Computed values

MACE-MPA-0 (machine-learned potential) gives Bi2In2S5O in P1 a shear modulus (Hill average) of 14.77 GPa, a Young's modulus (Hill average) of 40.21 GPa, a highest zone-centre vibration of the computed cell of 445.7 cm⁻¹, an energy of mixing from BiInO3 and BiInS3 in the R-3 structure of 30.36 meV/atom, a Poisson's ratio (Hill average) of 0.361 and a longitudinal speed of sound in a polycrystal of 3.441 km/s.